Q: What does ωB97M-V/SMD//B3LYP-D4 give for the first transition state in the aqueous cleavage of the Zr-N bond of ZrF3-NHZr(OH)3 (a cluster model of the oxidised surface of a nitride of Zr) by H2O2 (keeping its O-O bond) (3 further explicit waters, etchant at 1 mol/L, a path on which the metal first binds the new group; at this point: Zr-O forms)?
A: The WBI of the Zr–N bond to the leaving group is 0.43, the IAO charge on the central Zr atom is 1.89 e, the leaving N atom charge (IAO) is -0.98 e and the Zr-O Wiberg bond order (forming bond) is 0.05.